Simulation summary

| compound | system | theory | remark | ΔE, separated reactants → separated products [eV] |
|---|---|---|---|---|
| a-HfO2 (6.7 OH/nm²) | reaction [C6H6N]* + HfCp(OMe)3 → OMe* + [C6H6N]Hf(C5H5)(OMe)2 (HfCp(OMe)3 = (cyclopentadienyl)trimethoxohafnium) at a full inhibitor layer of aniline (bound by aniline + OH* → C6H6N* + H2O; 4.2 per nm²), less one molecule per cell,, in-plane cell area 1.19 nm² | rev-vdW-DF2//r2SCAN+rVV10 | not checked against measurements; one patch of a glass that a learned potential made | 0.22 |